DFT results

GdBiS3 [Pnma, no. 62] was studied in r2SCAN+rVV10 (remark: with spin-orbit coupling), where its decomposition energy (negative if stable) equals 42 meV atom⁻¹. Ga2BiAs [I-42d, no. 122] was studied in r2SCAN+rVV10, where its net magnetic moment μ equals 0.00 μ_B/atom. The (10-12) surface of Mn3Fe2Ge3 [P63/mcm, no. 193] (slab: large) was studied in r²SCAN, where its ΔE_O* (r2SCAN) equals -0.635 eV. Mn2VAl [Fm-3m] was studied in r²SCAN, where its K0 equals 106 GPa. Within r²SCAN, Sr2NiIrO6 [I4/m] is found to have an average volume per atom of 12.1 Å³/atom. Within r²SCAN, the (21-31) surface of BaMg2Au3 [P6/mmm, no. 191] is found to have a surface formation energy of 0.69 J/m^2. Mg7Si8O22(O2) [C2/m, no. 12] was studied in DD-RSH-CAM, where its calculated minimum direct energy gap less the fundamental gap with the dielectric-dependent range-separated hybrid DD-RSH-CAM equals 0.00 eV. The (100) surface of Zr4CN [I41md] was studied in r²SCAN (remark: on (100), with the saddle 1.10 eV below the gas), where its H2O dissociation barrier starting from the gas-phase molecule at the r2SCAN level equals 0.00 eV. A neutral Al vacancy in NdAu2Al3 [P6/mmm] was studied in r²SCAN (remark: 4f moments left out), where its ΔM_tot per vacancy equals 0.00 μ_B. Within r2SCAN+rVV10, a F interstitial in HgSn3SbP [P21/m, no. 11] is found to have a binding energy (BE) of one additional F atom of 2.94 eV, a lattice volume expansion due to a single fluorine interstitial of 17.2 Å3 and a change in total magnetization of the cell upon insertion of one F atom of 0.00 μ_B. Measurements on Al6C3N2 (R-3m) find a density of 3.04 g/cm³. Al6C3N2 [R-3m, no. 166] was studied in r²SCAN, where its ρ_calc equals 3.15 g/cc, its decomposition energy (negative if stable) equals 58 meV atom⁻¹ and its cohesive energy (E_coh) equals 5.58 eV/atom. Na2Ca2(CO3)3 [Amm2, no. 38] was studied in r2SCAN+rVV10, where its ΔEf equals -2.28 eV/atom.